First-principles data

MnPtSe<sub>3</sub>S (Pm); HSE06; net magnetic moment μ: 0.5 μB/atom
Ba<sub>2</sub>Pt<sub>5</sub>Si (I4mm), In replacing Si (InSi), 1 in 4; rev-vdW-DF2 (remark: doubtful: it includes the strain energy of another functional's geometry); energy of substitution: 1.6 eV
β-ZrSi (Cmcm), (100) surface, 5.6 Å film; AM05; work function Φ: 3.4 eV
HfZrTi<sub>2</sub>Sn<sub>2</sub>S<sub>12</sub> (P1); rev-vdW-DF2; harmonic mean of the directional hole effective masses: 0.900 m0; ΔE<sub>mix</sub> vs. Cm HfTiSnS<sub>6</sub> and Cm ZrTiSnS<sub>6</sub>: 0.124 meV atom⁻¹
BaAuIn<sub>2</sub>Ge(100) surface (I4mm), 4.7 Å film; HSE06; N(E) within ~0.2 eV of E<sub>F</sub>: 0.427 states/eV per atom
YRuCu (C2/m); r²SCAN; a-axis length: 9.294 angstrom; lattice parameter b: 5.148 angstrom; unit cell dimension c: 5.081 angstrom
RbSr<sub>2</sub>BiO<sub>5</sub> (Immm), N replacing O (NO) (6-fold site), 1 in 20; PBEsol; total spin moment per cell: 1 μ_B; largest atomic spin magnetic moment: 0.635 μ_B
LaIrAs<sub>2</sub>(11-20) surface (R-3m), 8.1 Å film; GAM (remark: doubtful: it includes the strain energy of another functional's geometry); surface formation energy: 0.7 J m⁻²
CrAg<sub>8</sub>(001) surface (I4/mmm), 6.1 Å film; HSE06; work function Φ: 4.1 eV
SrMgGa<sub>4</sub>(11-20) surface (P-6m2), 11.0 Å film; r²SCAN; mean distance to the closest neighbouring atom: 2.739 angstrom; distance between the top and bottom atomic planes of the slab: 9.082 angstrom; shortest interatomic contact: 2.570 angstrom
CuInCrS4 (Imma), Fe substituting for Cu, 1 in 4; PBEsol; N(E) within ~0.4 eV of E<sub>F</sub>: 0.512 states/eV per atom; degree of spin polarisation around E<sub>F</sub>: 42.88 %; total spin moment per cell: 14.68 μ_B; largest atomic spin magnetic moment: 3.154 μ_B
Zn2Au2LaMg (P-3m1); r²SCAN; enthalpy of formation: -0.6 eV atom⁻¹
Ba<sub>2</sub>Ag<sub>4</sub>Sn<sub>3</sub>Bi (P-4m2), neutral Bi-on-Ag antisite defect (BiAg) (site 2 of 3), 30-atom cell, from the pure elements; r2SCAN+SOC (remark: doubtful: it includes the strain energy of another functional's geometry); formation energy: 0.1 eV
Nb2TaMo2W4 (C2/m); HISS; N(E) within ~0.4 eV of E<sub>F</sub>: 0.396 states/eV per atom
HfW2TiO8 (Imm2), (100) surface, 10.1 Å film; PET-OMAD-S (machine-learned potential); surface formation energy: 1.1 J m⁻²
La<sub>2</sub>Rh<sub>2</sub>Au(100) surface (P4/mbm), 11.1 Å film; r²SCAN; calculated bandgap energy: 0.0 eV